Calculated properties

| Compound | Space group | System | Method | Remark | Result |
|---|---|---|---|---|---|
| La3SnO3 | P-1, no. 2 | - | OFR2 | doubtful | electronic density of states near the Fermi level (within about 0.4 eV) 0.221 states/eV per atom |
| Pt2Pd9Ag | P4/mmm | neutral Ag-on-Pd antisite (site 4 of 4), 24-atom cell, from the pure elements | r2SCAN-L | doubtful: it includes the strain energy of another functional's geometry | E_f 0.0 eV |
| MgCd4S2Te3 | R3m, no. 160 | - | PET-OMAD-S+D3(BJ) (machine-learned potential) | - | E_form -0.5 eV per atom |
| Ta3Ir5 | Cmmm, no. 65 | nickel at the iridium position (Ni_Ir) (site 1 of 3), substitution level 1/20 | DFT-r2SCAN | - | lattice parameter a 7.674 Å; lattice parameter b 8.069 Å; cell length c 3.972 Å; avg. dopant–NN distance (12 neighbors) 2.750 Å; change in average atomic volume -0.449 % |
| Bi2Se3O10 | C2/c, no. 15 | phosphorus at the oxygen position (P_O) (site 4 of 5), substitution level 1/20 | DFT-HSE06 | - | ΔE_sub 4.1 eV |
| Zr3Pd4Sb4 | P1, no. 1 | neutral zirconium monovacancy (V_Zr) (11-fold site), 33 atoms per supercell, pure elements as reference | DFT-r2SCAN | - | E_f 2.9 eV |
| RhCo2 | P4/nmm | (100) surface, 5.2 Å film | DFT-HSE06 | - | electronic density of states near the Fermi level (within about 0.2 eV) 0.335 states/eV per atom; spin polarization ratio near the Fermi energy -24.07 %; maximum atom-resolved spin moment 2.295 μ_B |
| BaMgH4 | Cmcm, no. 63 | bismuth at the magnesium position (Bi_Mg), substitution level 1/8 | revTPSS | - | total spin moment ms of the cell 1 μ_B; maximum atom-resolved spin moment 0.407 μ_B |
| La2NiPtSn | Pm, no. 6 | - | DFT-r2SCAN | - | electronic density of states near the Fermi level (within about 0.4 eV) 0.671 states/eV per atom; ΔE_mix vs. Cmmm La2Ni2Sn and Cmmm La2Pt2Sn -20.11 meV/atom |
| Mn2CoCu3Ni2 | Fmmm | - | DFT-PBEsol | - | E_form 0.0 eV per atom |
| Ga2TeS | P63mc | - | r2SCAN+D3(BJ) | - | calculated lowest direct band-gap energy E_dir 1.097 eV |
| MnRhCoZn | F-43m | (110) surface, 8.2 Å film | DFT-HSE06 | - | net magnetic moment μ 1.5 μ_B/atom |